First-principles data

PBE0 run on rutile germanium dioxide (P42/mnm, tetragonal), N atom occupying an O lattice site adjacent to a N atom occupying an O lattice site finished: (+3/+2) defect level above the top of the valence band = 1.38 eV, (+2/0) defect level above the top of the valence band = 1.84 eV, (0/−1) defect level above the top of the valence band = 2.55 eV, (−1/−2) defect level above the top of the valence band = 2.92 eV